Simulation summary

Hf8C5 (R-3m), +2% biaxial strain in the (0001) plane, other dimensions held by r²SCAN → ⟨d_NN⟩ 2.291 Å, shortest bond length from C to its first coordination sphere 2.280 Å, first-shell C bond distance (max.) 2.350 Å
KSrCO3F (P-6m2), +2% biaxial strain in the (0001) plane, other dimensions held by GGA-PBE → ⟨d_NN⟩ 1.856 Å, shortest bond length from Sr to its first coordination sphere 2.383 Å, first-shell Sr bond distance (max.) 2.730 Å